{"compound": "RbAgCrTe3", "space_group": "P21/m", "method": "r2SCAN+rVV10", "magnetisation [T]": 0.18, "spin polarisation at Fermi level [%]": 34}
{"compound": "Mn2Pd9Te", "space_group": "P4/mmm", "method": "DFT-r2SCAN", "magnetisation [T]": 0.65, "spin polarisation at Fermi level [%]": -29}
{"compound": "LiV(HPO4)(PO4)", "space_group": "P21", "method": "r2SCAN+U", "magnetisation [T]": 0.086}
{"compound": "BaCrF4", "space_group": "I4/mcm", "method": "r2SCAN+U", "magnetisation [T]": 0.46}